Simulation summary

Crystal; Space group; Method; Result
SnS2 on GaSe; -; r2SCAN+rVV10 with HSE06 band edges; conduction band offset ΔE_c (positive if lower in the bottom layer) -1.55 eV
PdS2(001) on a GaAs(100) substrate; -; r2SCAN+rVV10 with HSE06 band edges; "valence band offset ΔE_v (positive if lower in the substrate) -0.257 eV; conduction band offset ΔE_c (positive if lower in the substrate) -0.657 eV"
Pb(110)/CuBr(110) junction; -; r2SCAN+rVV10; "shortest nearest-neighbor distance across the interface 2.69 Å; interface dipole (ID) -1.10 eV"
orthorhombic Mn3FeGe2; No. 72; r²SCAN; bulk modulus B 94 GPa